Calculations on [Cu(NO2)(H2O)5]+ in water (octahedral, doublet, ligand bound by 1 N; ligand, in any protonation state: nitrite) with B3LYP-D4/C-PCM with no outer waters yield a d(Cu–N_ligand) of 2.030 Å, a length of the shortest Cu–OH₂ bond of 2.036 Å and a length of the longest copper–water bond of 2.323 Å.